When the Sb(Te)[0] defect (site 3 of 6) in a sheet of BiSb3Te6 (calculated in a cell of 20 atoms) is calculated with PBEsol (remark: doubtful), the total spin moment per cell is 0.162 μB and the highest spin magnetic moment among all atomic sites is 0.015 μB.